formula & symmetry & case & theory & remark & net spin moment of the cell [μB] & largest spin moment on one atom [μB] \\
\hline
Al2CS & R3m & N substituting for C, under -2% of biaxial strain in the (0001) plane (on the ordered crystal's own axes), 1 in 7 & LDA & doubtful & 0.003 & 0.000 \\